MgGeP2 (space group I-42d); strained cells' levels (r2SCAN, without spin-orbit coupling); deformation potential constant E1 for electrons: 2.9 eV